Computed values

WSTe (Cm, monoclinic) (ε = -2.4% along [100], all other strain components zero) was studied in PBE+D3(BJ), where its mean NN distance equals 2.498 angstrom, its shortest S–neighbor distance in the first coordination shell equals 2.389 angstrom and its longest S bond length in the first coordination shell equals 2.440 angstrom.